We ran DFT (PBEsol) on Y2Ni3AsCl (#160) and found that its formation energy is -0.6 eV/atom.
We ran PBE+D3(BJ) on Cd2Hg2S3Te (P3m1) and found that its formation energy is -0.3 eV/atom.
When In3NSb2 (P3m1) is calculated with DFT (r2SCAN) (remark: doubtful: it includes the strain energy of another functional's geometry), the formation energy is 0.1 eV/atom.
We ran PBE+U on VNO5 (#85) and found that its formation energy is -1.1 eV/atom.
In the lab, SiO2 (P3221) shows a formation enthalpy of -910.94 kJ/mol, or -3.1471 eV/atom (alpha quartz). We ran rSCAN on α-quartz SiO2 (P3221) (remark: doubtful: it includes the strain energy of another functional's geometry) and found that its formation energy is -3.1 eV/atom.
We ran DFT (PBE) on zinc-blende SiGe (#216) and found that its formation energy is 0.0 eV/atom.
When LaP (Fm-3m) is measured, the formation enthalpy is -72.2 kcal/mol (NaCl type). We ran WC on rock-salt LaP (#225) and found that its formation energy is -1.6 eV/atom.
We ran DFT (PBE) on Sr3FeWO7 (#107) and found that its formation energy is -2.4 eV/atom.
When ZnIn2GeO6 (#187) is calculated with DFT (r2SCAN), the formation energy is -1.7 eV/atom.
In the lab, CoSi2 (Fm-3m) shows a formation enthalpy of -24.6 kcal/mol (298 K). We ran PET-OMat-S (machine-learned potential) on CaF2-type CoSi2 and found that its formation energy is -0.4 eV/atom.
When NiPtAu2 (#187) is calculated with DFT (r2SCAN), the formation energy is 0.1 eV/atom.
We ran PET-OMat-S (machine-learned potential) on TaVCN (P3m1) and found that its formation energy is -0.7 eV/atom.